## Ni1 Pd3 Si8 in #221
PET-OMAD-S (machine-learned potential) results
compression modulus: 134 GPa

## F6 N1 O2 Pt1 in #65, at 1.5 GPa
HSE06+D3(BJ) results
largest atomic spin magnetic moment: 0.495 Bohr magnetons

## F7 Nb1 Sr1 in #11
hybrid DFT (HSE06) results
theoretical band-gap energy: 6.86 eV

## zincblende cadmium(II) sulfide
DFT (PBEsol) results
largest normal-mode wavenumber at the simulation cell's Brillouin-zone center: 284.9 1/cm